Simulation summary

At the PBEsol level, a (110) film of GeSe2 (about 7 Å thick, with O for the outermost Se) shows an average nearest-neighbor distance of 2.239 angstrom, a vertical height h between the lowest and highest atoms of 5.275 angstrom and a minimum distance d_min from a substitution site to any atom in the rest of the slab of 1.813 angstrom.
At the rVV10 level, a sheet of InGaNSb (Cm) (1 layer) shows an average nearest-neighbor distance of 2.221 angstrom, a vertical height h between the lowest and highest atoms of 6.976 angstrom, a lattice parameter a of 3.327 angstrom and a unit-cell edge length b of 5.865 angstrom.
According to PBEsol, Cd2SSe(11-20) surface (R3m) (6.3 Å thin film) has an average nearest-neighbor distance of 2.507 angstrom, a slab thickness d between the centres of the outermost atoms of 4.678 angstrom and a shortest interatomic distance of 2.454 angstrom.
According to PBE, Ru2NiSi6(100) surface (Immm) (5.8 Å thin film) has an average nearest-neighbor distance of 2.359 angstrom, a slab thickness d between the centres of the outermost atoms of 4.086 angstrom and a shortest interatomic distance of 2.321 angstrom.
At the PBEsol level, the (11-20) surface of wurtzite AlSb (P63mc) (6.5 Å film) shows an average nearest-neighbor distance of 2.653 angstrom, a slab thickness d between the centres of the outermost atoms of 4.839 angstrom and a shortest interatomic distance of 2.633 angstrom.
According to PBEsol, the (100) surface of InAl3As4 (I4/mmm) (5.4 Å film) has an average nearest-neighbor distance of 2.579 angstrom, a slab thickness d between the centres of the outermost atoms of 3.860 angstrom and a shortest interatomic distance of 2.527 angstrom.
According to PBE, the (100) surface of TiW2 (Fmmm) (9.5 Å film) has an average nearest-neighbor distance of 2.623 angstrom, a slab thickness d between the centres of the outermost atoms of 7.909 angstrom and a shortest interatomic distance of 2.504 angstrom.
At the r2SCAN level, a free-standing 2D crystal of SnPt3S2Se6 shows an average nearest-neighbor distance of 2.477 angstrom, a vertical height h between the lowest and highest atoms of 2.874 angstrom, a lattice parameter a of 7.382 angstrom, a unit-cell edge length b of 12.78 angstrom, a mean bond length at the Pt site for 6-fold coordination of 2.488 angstrom and a mean bond length at the Sn site for 6-fold coordination of 2.658 angstrom.